- interstitial H near the interface of amorphous Al2O3 on ZnO(11-20), on the a-Al2O3 side, 2.7 Å from interface 1, bonds: 1 O at charge +1, 2 Al at charge -1: r²SCAN (remark: one site in one model; shallow levels aren't counted) sole stable charge state within the ZnO band gap 1 e